Calculated properties

GeSiN2O in P21, (100) face, film 9.6 angstroms in thickness
functional: PBE+D3(BJ)
remark: doubtful: it includes the strain energy of another functional's geometry
specific surface energy: 1.83 J/m2

wurtzite AlAs in P63mc, (11-20) surface, 4.0 Å film
functional: r²SCAN
remark: doubtful: it includes the strain energy of another functional's geometry
specific surface energy: 0.66 J/m2

MgCd2Zn3O6 in P31m, (10-10) face, film 10.2 angstroms in thickness
functional: r²SCAN
specific surface energy: 0.95 J/m2

GeSi2N4 in P21/m, (010) face, film 5.9 angstroms in thickness
functional: PBE+D3(BJ)
remark: doubtful: it includes the strain energy of another functional's geometry
specific surface energy: 2.65 J/m2

ZrGeO4 (zirconium germanate) in I-4m2, (100) face, film 3.9 angstroms in thickness
functional: GGA-PBE
specific surface energy: 0.65 J/m2

MgO in F-43m, (110) surface, 8.2 Å film
functional: GGA-PBE
specific surface energy: 1.32 J/m2
lab value: MgO (Fm-3m): mean surface energy = 1 J/m² (298 K, in vacuum or inert gas)

ordered InAs0.8Sb0.2 in I-4m2, (100) face, film 8.8 angstroms in thickness
functional: GGA-PBEsol
specific surface energy: 0.50 J/m2

CdP4 (cadmium tetraphosphide) in P21/c, (010) face, film 7.7 angstroms in thickness
functional: revPBE+D3(BJ)
remark: doubtful: it includes the strain energy of another functional's geometry
specific surface energy: 1.18 J/m2

quartz (silica) in P3221, (0001) face, film 9.1 angstroms in thickness
functional: GGA-PBE
remark: doubtful: it includes the strain energy of another functional's geometry
specific surface energy: 2.29 J/m2
lab value: SiO2 (quartz, P3121): mean surface energy = 0.78 J/m² (powder)

wurtzite ZnS in P63mc, (10-10) surface, 16.4 Å film
functional: PET-OMAD-S+D3(BJ) (machine-learned potential)
specific surface energy: 0.75 J/m2

ordered Mg0.5Zn0.5O in Cmmm, (100) face, film 15.7 angstroms in thickness
functional: rigid-ion Morse (force field)
specific surface energy: 2.90 J/m2

MgIn3 in Pm-3m, (111) surface, 10.7 Å film
functional: PBEsol+D3(BJ)
remark: doubtful: it includes the strain energy of another functional's geometry
specific surface energy: 0.72 J/m2

Bi3Se2S in P-3m1, (11-20) surface, 6.8 Å film
functional: GGA-PBE
remark: doubtful: it includes the strain energy of another functional's geometry
specific surface energy: 0.28 J/m2

Li3Ag2 in P4/mmm, (110) face, film 6.7 angstroms in thickness
functional: PBE+D4
remark: doubtful: it includes the strain energy of another functional's geometry
specific surface energy: 0.82 J/m2

AuSb2 in Pa-3, (001) surface, 6.8 Å film
functional: revPBE
remark: doubtful: it includes the strain energy of another functional's geometry
specific surface energy: 0.44 J/m2

ordered Hf0.8Zr0.2N in Immm, (010) face, film 9.0 angstroms in thickness
functional: GGA-PBEsol
specific surface energy: 1.76 J/m2

pyrite-type platinum diantimonide in Pa-3, (001) face, film 13.1 angstroms in thickness
functional: r²SCAN
remark: doubtful: it includes the strain energy of another functional's geometry
specific surface energy: 0.81 J/m2

Si2CGe in P3m1, (11-20) face, film 3.4 angstroms in thickness
functional: PET-MAD-S 1.6 (machine-learned potential)
specific surface energy: 0.45 J/m2

δ-Ni2Al3, (10-10) face, film 3.5 angstroms in thickness
functional: PET-OMat-S (machine-learned potential)
specific surface energy: 2.10 J/m2

ordered Hf0.5Zr0.5S2 in P21/c, (010) face, film 12.5 angstroms in thickness
functional: PET-OMat-S (machine-learned potential)
specific surface energy: 0.33 J/m2

Ag2CuSn in Pmn21, (100) face, film 9.2 angstroms in thickness
functional: PW91
remark: doubtful: it includes the strain energy of another functional's geometry
specific surface energy: 0.51 J/m2

PdNi in R-3m, (11-20) face, film 5.4 angstroms in thickness
functional: GGA-PBEsol
remark: doubtful: it includes the strain energy of another functional's geometry
specific surface energy: 2.07 J/m2

γ′-TiNi3, (111) face, film 4.1 angstroms in thickness
functional: LDA
remark: doubtful: it includes the strain energy of another functional's geometry
specific surface energy: 2.57 J/m2

Al3N2As in P3m1, (11-20) face, film 4.9 angstroms in thickness
functional: GGA-PBEsol
specific surface energy: 0.95 J/m2

Li3PS4 (lithium thiophosphate) in I-42m, (100) face, film 13.9 angstroms in thickness
functional: r2SCAN+rVV10
specific surface energy: 0.63 J/m2

B2PSb in P3m1, (11-20) face, film 5.2 angstroms in thickness
functional: SevenNet-0 (machine-learned potential)
specific surface energy: 0.55 J/m2

BCT-zinc oxide, (110) face, film 13.7 angstroms in thickness
functional: BLYP+U
remark: doubtful: it includes the strain energy of another functional's geometry
specific surface energy: 0.87 J/m2

titanium dioxide-B, (100) face, film 17.5 angstroms in thickness
functional: Buckingham (force field)
remark: doubtful: a label or description may not fit the structure that was computed
specific surface energy: 1.79 J/m2
lab value: TiO2 (rutile, P42/mnm): mean surface energy = 2.2 J/m² (surface enthalpy)

ordered AlP0.5As0.5 in R3m, (11-20) face, film 15.8 angstroms in thickness
functional: r²SCAN
remark: doubtful: it includes the strain energy of another functional's geometry
specific surface energy: 0.94 J/m2

MnS (manganese sulfide) in Fm-3m, (110) face, film 10.1 angstroms in thickness
functional: LDA
specific surface energy: 0.97 J/m2

ordered In0.5Ga0.5As in P3m1, (11-20) face, film 10.5 angstroms in thickness
functional: SevenNet-l3i5 (machine-learned potential)
specific surface energy: 0.41 J/m2

ScGaN2 in P3m1, (11-20) surface, 10.1 Å film
functional: PW91
remark: doubtful: it includes the strain energy of another functional's geometry
specific surface energy: 1.53 J/m2